Calculated properties

formula, symmetry, system, theory, remark, result
a-In-Ga-O (cation ratio In:Ga = 1:1), -, "O atom (bonded to 1 In and 2 Ga; 3.14 Å from the defect) at interstitial H (charge -1; as H on metal; nearest metals Ga at 1.6 Å, Ga at 2.5 Å, Ga at 2.5 Å, In at 2.9 Å and Ga at 3.2 Å)", r²SCAN, such values missed their lab check; a learned potential made the glass; usually not the lowest form at this charge, C_Q(¹⁷O) 6.10 MHz; EFG tensor asymmetry 0.40
tetragonal MoSi₂(110)/TiN(111) CSL heterointerface (Ti-terminated TiN) with interstitial C, -, "one solute atom per 0.71 nm², matched at 4:9 surface cells, rotated by 0.1°, TiN strained by 0.9% and 0.6%", r²SCAN, "this method missed its lab check; an idealized interface, with no sites tried inside the TiN; the conductor would break within itself first", "ΔW_sep per solute atom (Rice-Wang), solute on the MoSi₂ fracture surface, negative for embrittlement -0.54 eV; ΔW_sep (solute on the MoSi₂ fracture surface) -0.12 J/m^2"
third transition state in the aqueous cleavage of the Si-C bond of SiF3-CH3 (a cluster model of a low-k organosilicate) by HF2⁻, -, "2 further explicit waters, etchant at 1 mol/L, associative path; at this point: Si-C breaks and H transfer", ωB97M-V/SMD//B3LYP-D4, -, WBI(Si–C_leaving) 0.40; IAO charge on the central Si atom 1.97 e; q_IAO(leaving C) -0.95 e
amorphous phase of In-Ga-Zn-O with 1:2:1 cation stoichiometry, -, "Zn atom (bonded to 5 O; to 4 O without the defect; 2.26 Å from the defect) at interstitial H (charge -1; as a hydroxyl; nearest metals Zn at 2.3 Å, Ga at 2.4 Å, Zn at 2.9 Å, In at 2.9 Å and Ga at 3.0 Å)", r²SCAN, "such values missed their lab check; a learned potential made the glass; metals trap two of the electrons, and in HSE06 such forms are almost never as stable as charge +1; includes a lasting rearrangement of the glass", ⁶⁷Zn quadrupole coupling constant (C_Q) 32.6 MHz; EFG tensor asymmetry 0.50
"AlN (wurtzite), Ca content 25% and Ta content 12.5% of cation sites", -, "stress-free, one quasi-random Al30Ca12Ta6N48 cell, single domain", LDA, the same calculation in r2SCAN+rVV10 missed its lab check, "piezoelectric coefficient d33 27.6 pm/V; piezoelectric coefficient d31 -8.7 pm/V; piezoelectric coefficient d15 -4.7 pm/V; d33,f piezo coefficient of a clamped thin film (c-axis direction) 16.05 pm/V"
beta-silicon nitride, -, "nitrogen-on-silicon antisite defect, net spin 1 μB at charge +2 and 0 μB at charge +1", HSE06, a lower electronic state was found; such values missed their lab check, "lattice relaxation energy in charge state +1, starting from the relaxed structure of charge state +2 1.34 eV"
"(2,4-dimethylpentadienyl)(ethylcyclopentadienyl)ruthenium adsorbed on bare α-MoO3(010)", -, "coverage 0.77 per nm², intact", r²SCAN+rVV10, "electrons probably enter the slab's conduction band, so it's sensitive to the cell and method", "Bader charge on the adsorbate (net, positive for electron loss) 1.67 e; ΔE_vac on adsorption -3.86 eV"
O interstitial in amorphous InGaZnO₄ (cooling rate 270 K/ps), -, "at a site where it rests at charge 0 as a peroxide ion, with O bonded to Zn at 1.91 Å, Ga at 2.05 Å, and O bonded to Ga at 1.98 Å, Zn at 1.99 Å", HSE06, "a learned potential made the glass; not checked against measurements, and a related check on crystals missed; a single hole may be bound too weakly; one site in one model", (0/-1) charge transition level below the CBM 1.10 eV; (-1/-2) charge transition level below the CBM 1.10 eV; (0/-1) charge transition level above the VBM 1.35 eV; (-1/-2) charge transition level above the VBM 1.35 eV
aluminum diboride, "P6/mmm, #191", r2SCAN structure, PBEsol, -, average Fermi velocity 15.1 ×10⁵ m/s
gaseous c-C4H2F6, -, "name: 1,1,2,2,3,3-hexafluorocyclobutane", ωB97M-V//ωB97X-D3(BJ), -, F 2p contribution to the hole orbital after ionisation without geometry relaxation 51 %; C 2p contribution to the hole orbital after ionisation without geometry relaxation 42 %; share of the vertical-ionization hole orbital not accounted for by the isolated atoms' occupied shells 6 %; rms radius of the orbital vacated by ionization without geometry relaxation 1.8 angstrom
α-WB, I41/amd, -, rev-vdW-DF2, -, "maximum phonon frequency without non-analytical term correction (NAC) 656 cm-1; zero-point vibrational energy (ZPVE) 0.066 eV per atom; vibrational contribution to the molar entropy at 298 K, per mole of formula units 41.1 J/(mol K)"
gas-phase dissociation GeCl3(NHtBu) → GeCl3 + NHtBu, -, -, PBE0-D3(BJ)//ωB97X-D3(BJ), not checked against measurements, D_0 3.23 eV
an isolated pair of neutral Mn and Rh atoms, -, "lowest electronic state found, relative to the separate atoms", scalar-relativistic ωB97M-V, not checked against measurements, V(r = 0.6 Å) 997.7 eV; V(r = 0.7 Å) 540.5 eV; V(r = 0.8 Å) 305.1 eV; V(r = 0.9 Å) 179.1 eV; V(r = 1 Å) 107.5 eV; V(r = 1.1 Å) 64.41 eV
the first transition state in the aqueous cleavage of the Zr-O bond of Zr(OH)3-OSi(OH)3 (a cluster model of a silicate of Zr) by HF with H3O⁺, -, "3 further explicit waters, etchant at 1 mol/L, its parts already together, a path on which the metal first binds the new group; at this point: Zr-F forms", B3LYP-D4/C-PCM, -, Zr–O_LG distance (LG: leaving group) 1.984 angstrom; imaginary-mode frequency νi (magnitude) 114 cm-1; zirconium–fluorine separation along the forming bond 2.900 angstrom; entering group–reaction centre–leaving group angle 75 degrees
dissociative electron attachment to gas-phase RuCl₂(CO)₄ yielding Cl⁻ and RuCl(CO)₄, -, -, PBE0-D3(BJ)//ωB97X-D3(BJ), not checked against measurements, thermochemical threshold at 0 K -0.48 eV
polar orthorhombic (Pca21) HfO₂ with Nd on 12.5% of the cation sites and compensating vacancies on 3.12% of the O sites, -, "stress-free, one quasi-random Hf28Nd4O62 cell, single domain, axis 1 the long one and 3 along the polarization as counted from fluorite", LDA, not checked against measurements; the polar phase is strongly distorted, "piezoelectric coefficient d33 -0.7 pm/V; piezoelectric coefficient d31 1.0 pm/V; piezoelectric coefficient d32 -1.1 pm/V; piezoelectric coefficient d15 4.5 pm/V; piezoelectric coefficient d24 9.6 pm/V; d33,f piezo coefficient of a clamped thin film (c-axis direction) -0.77 pm/V"